Simulation summary

Crystal & Space group & Case & Method & Remark & Result \\
\hline
carborundum & F$\bar{4}$3m, No. 216 & substitutional Ta on the Si site at the Si-core 90° Shockley partial, Burgers vector 1/6⟨112⟩, line along ⟨110⟩, glide plane (111), core structure: glide set, with the double-period reconstruction, one defect per 12.3 Å of line & r²SCAN & this method missed its lab check in Si & binding energy to the dislocation (positive if they attract, Fermi level 0.52 eV above the valence band) 0.90 eV; binding energy to the dislocation (positive if they attract, Fermi level 1.72 eV above the valence band) 0.98 eV \\
cadmium(II) telluride & F$\bar{4}$3m, No. 216 & Cu_i at the 30° Cd-core Shockley partial, Burgers vector 1/6⟨112⟩, line along ⟨110⟩, glide plane (111), core structure: glide set, unreconstructed, one defect per 18.5 Å of line & HSE06 on r2SCAN geometries & the same calculation in r2SCAN missed its lab check in Si; includes the potential of a charged line, which depends on the cell & binding energy to the dislocation (positive if they attract, Fermi level 0.38 eV above the valence band) 0.07 eV; binding energy to the dislocation (positive if they attract, Fermi level 1.46 eV above the valence band) 0.60 eV \\
GaAs & F-43m & interstitial Cu at the As core of the perfect 60° dislocation, Burgers vector 1/2⟨110⟩, line along ⟨110⟩, glide plane (111), core structure: glide set, with a 5/7 ring and a single period, one defect per 16.0 Å of line & HSE06 on r2SCAN geometries & the same calculation in r2SCAN missed its lab check in Si; includes the potential of a charged line, which depends on the cell & binding energy to the dislocation (positive if they attract, Fermi level 0.17 eV above the valence band) 1.20 eV; binding energy to the dislocation (positive if they attract, Fermi level 1.08 eV above the valence band) 1.20 eV \\
elemental silicon & Fd$\bar{3}$m, No. 227 & substitutional Be on the Si site at the Lomer dislocation core, Burgers vector 1/2⟨110⟩, line along ⟨110⟩, glide plane (001), core structure: 5/7 ring, one defect per 15.4 Å of line & dielectric-dependent r2SCAN hybrid on r2SCAN geometries & the same calculation in r2SCAN missed its lab check; the crystal between the cell's cores is strongly sheared & binding energy to the dislocation (positive if they attract, charge -2) 0.65 eV \\
germanium & Fd$\bar{3}$m, No. 227 & interstitial sodium atom at a pure-edge Lomer dislocation, Burgers vector 1/2⟨110⟩, line along ⟨110⟩, glide plane (001), core structure: 5/7 ring, one defect per 16.1 Å of line & dielectric-dependent r2SCAN hybrid on r2SCAN geometries & the same calculation in r2SCAN missed its lab check in Si; an electronic state is unsure; the crystal between the cell's cores is strongly sheared & binding energy to the dislocation (positive if they attract, charge +1) 1.31 eV \\
Rh & Fm-3m & Ar on Rh's site at the 1/2⟨110⟩ edge dislocation, Burgers vector 1/2⟨110⟩, line along ⟨112⟩, glide plane (111), one defect per 9.3 Å of line & r2SCAN on PBEsol geometries & this method missed its lab check in other metals & binding energy to the dislocation (positive if they attract) 1.56 eV \\
platinum & Fm$\bar{3}$m, No. 225 & Ru solute substituting for Pt at the 60° dislocation with Burgers vector 1/2⟨110⟩, b = 1/2⟨110⟩, line direction ⟨110⟩, slip plane (111), defect spacing of 8.3 Å along the line & PBEsol & the same calculation in r2SCAN missed its lab check in other metals; only the best place tried, as it's hardly bound or is repelled & binding energy to the dislocation (positive if they attract) 0.01 eV \\
InP & F-43m & Ni on In's site at the In core of the 30° Shockley partial, Burgers vector 1/6⟨112⟩, line along ⟨110⟩, glide plane (111), core structure: glide set, with its core atoms paired along the line, one defect per 16.7 Å of line & HSE06 on r2SCAN geometries & the same calculation in r2SCAN missed its lab check in Si & binding energy to the dislocation (positive if they attract, Fermi level 65% of the way up the gap, charge 0 at the core and -1 in the bulk) 0.71 eV; binding energy to the dislocation (positive if they attract, charge 0) 1.37 eV \\
cobalt metal & P6$_{3}$/mmc, No. 194 & Nb_Co at the prismatic ⟨a⟩ edge dislocation, b = 1/3⟨11-20⟩, line direction [0001], slip plane (1$\bar{1}$00), one defect per 8.2 Å of dislocation line & RPBE & the same calculation in r2SCAN missed its lab check in other metals & binding energy to the dislocation (positive if they attract) 1.03 eV \\
zinc monoxide & P6$_{3}$mc, No. 186 & Cu_i at the threading screw dislocation (b = c), Burgers vector b = [0001], ξ ∥ [0001], most stable core structure found, defect spacing of 10.4 Å along the dislocation line & HSE06 on r2SCAN geometries & the same calculation in r2SCAN missed its lab check in Si & binding energy to the dislocation (positive if they attract, Fermi level 0.39 eV above the valence band) 3.45 eV; binding energy to the dislocation (positive if they attract, Fermi level 2.42 eV above the valence band) 2.66 eV \\
C & Fd-3m & Ge on C's site at the 90° Shockley partial, Burgers vector 1/6⟨112⟩, line along ⟨110⟩, glide plane (111), core structure: glide set, with the double-period reconstruction, one defect per 10.1 Å of line & dielectric-dependent r2SCAN hybrid on r2SCAN geometries & the same calculation in r2SCAN missed its lab check in Si & binding energy to the dislocation (positive if they attract, charge 0) 3.25 eV \\
GaP & F-43m & C on P's site at the Ga core of the Lomer edge dislocation, Burgers vector 1/2⟨110⟩, line along ⟨110⟩, glide plane (001), core structure: 5/7 ring, one defect per 15.4 Å of line & r²SCAN & this method missed its lab check in Si; includes the potential of a charged line, which depends on the cell; the crystal between the cell's cores is strongly sheared & binding energy to the dislocation (positive if they attract, Fermi level 0.34 eV above the valence band) 0.65 eV; binding energy to the dislocation (positive if they attract, Fermi level 1.14 eV above the valence band) 0.23 eV \\
gallium mononitride & P6$_{3}$mc, No. 186 & vacant N site at the perfect screw dislocation of basal type, Burgers vector 1/3⟨11-20⟩, line along ⟨11-20⟩, core structure: shuffle set, in the middle of a six-membered ring, one defect per 12.7 Å of line & dielectric-dependent r2SCAN hybrid on r2SCAN geometries & the same calculation in r2SCAN missed its lab check in Si; the core shifts or is rebuilt, so it depends on the defects' spacing & binding energy to the dislocation (positive if they attract, charge +1) 2.08 eV \\
boron monoarsenide & F$\bar{4}$3m, No. 216 & substitutional C on the As site at the As-core 30° Shockley partial, Burgers vector 1/6⟨112⟩, line along ⟨110⟩, glide plane (111), core structure: glide set, with its core atoms paired along the line, one defect per 13.5 Å of line & dielectric-dependent r2SCAN hybrid on r2SCAN geometries & the same calculation in r2SCAN missed its lab check in Si; includes the potential of a charged line, which depends on the cell & binding energy to the dislocation (positive if they attract, charge -1) 0.88 eV \\
aluminium nitride & P6$_{3}$mc, No. 186 & substitutional Be on the Al site at a mixed-type threading dislocation with b = a + c, b = 1/3⟨11-23⟩, line direction [0001], slip plane (1$\bar{1}$00), lowest-energy core found, one defect every 10.0 Å along the line & r²SCAN & this method missed its lab check in Si; may not be converged with the cell's size & binding energy to the dislocation (positive if they attract, charge -1) 2.09 eV; binding energy to the dislocation (positive if they attract, charge 0) 2.75 eV \\
zirconium & P6$_{3}$/mmc, No. 194 & fluorine interstitial at an ⟨a⟩ edge dislocation with {10-10} glide plane, b = 1/3⟨11-20⟩, line direction [0001], slip plane (1$\bar{1}$00), one defect per 10.2 Å of dislocation line & RPBE on PBEsol geometries & the same calculation in r2SCAN missed its lab check in other metals & binding energy to the dislocation (positive if they attract) 0.19 eV \\
GaSb & F-43m & Ga vacancy at the Sb core of the 30° Shockley partial, Burgers vector 1/6⟨112⟩, line along ⟨110⟩, glide plane (111), core structure: glide set, with its core atoms paired along the line, one defect per 17.3 Å of line & r²SCAN & this method missed its lab check in Si; includes the potential of a charged line, which depends on the cell & binding energy to the dislocation (positive if they attract, Fermi level 0.09 eV above the valence band) 0.98 eV; binding energy to the dislocation (positive if they attract, Fermi level 0.36 eV above the valence band) 0.84 eV \\
Al & Fm-3m & interstitial S at the 1/2⟨110⟩ 60° dislocation, Burgers vector 1/2⟨110⟩, line along ⟨110⟩, glide plane (111), one defect per 8.5 Å of line & PBEsol & the same calculation in r2SCAN missed its lab check & binding energy to the dislocation (positive if they attract) 1.84 eV \\
zinc telluride & F$\bar{4}$3m, No. 216 & S substituting for Te at the Zn core of a 30° Shockley partial, Burgers vector 1/6⟨112⟩, line along ⟨110⟩, glide plane (111), core structure: glide set, unreconstructed, one defect per 17.3 Å of line & r²SCAN & this method missed its lab check in Si & binding energy to the dislocation (positive if they attract, charge 0) 0.20 eV \\
aluminium arsenide & F$\bar{4}$3m, No. 216 & V_Al defect at the 90° Shockley partial with Al core, Burgers vector 1/6⟨112⟩, line along ⟨110⟩, glide plane (111), core structure: glide set, with the double-period reconstruction, one defect per 16.1 Å of line & HSE06 on r2SCAN geometries & the same calculation in r2SCAN missed its lab check in Si; includes the potential of a charged line, which depends on the cell & binding energy to the dislocation (positive if they attract, Fermi level 0.94 eV above the valence band) 3.78 eV; binding energy to the dislocation (positive if they attract, Fermi level 1.68 eV above the valence band) 1.35 eV \\
gold & Fm$\bar{3}$m, No. 225 & Ga solute substituting for Au at the 60° dislocation with Burgers vector 1/2⟨110⟩, b = 1/2⟨110⟩, line direction ⟨110⟩, slip plane (111), defect spacing of 8.7 Å along the line & RPBE on PBEsol geometries & the same calculation in r2SCAN missed its lab check in other metals & binding energy to the dislocation (positive if they attract) 0.10 eV \\
elemental tantalum & Im$\bar{3}$m, No. 229 & phosphorus replacing tantalum at the 71-degree mixed (1/2)⟨111⟩ dislocation, b = 1/2⟨111⟩, line direction ⟨111⟩, slip plane (110), defect spacing of 8.5 Å along the line & r2SCAN on PBEsol geometries & this method missed its lab check & binding energy to the dislocation (positive if they attract) 1.70 eV \\
zinc monosulfide & F$\bar{4}$3m, No. 216 & Cu substituting for Zn at the S core of a 30° Shockley partial, Burgers vector 1/6⟨112⟩, line along ⟨110⟩, glide plane (111), core structure: glide set, unreconstructed, one defect per 15.2 Å of line & HSE06 on r2SCAN geometries & the same calculation in r2SCAN missed its lab check in Si; includes the potential of a charged line, which depends on the cell & binding energy to the dislocation (positive if they attract, charge -1) -0.31 eV \\